DFT results

Calculations on gaseous MgI2 with PBE0-D3(BJ) yield a Mg-L bond length (L bound through I) of 2.528 Å, an IAO partial charge of the central Mg atom of 1.43 e and a net Bader charge on the Mg center of 1.60 e. Calculations on gaseous MgI(OH)⁺ (doublet, cation of: hydroxoiodomagnesium) with ωB97X-D3(BJ) yield a Mg–I separation of 2.726 Å, a Mg–O separation of 1.718 Å and an angle between the Mg–I and Mg–O bonds of 179 deg.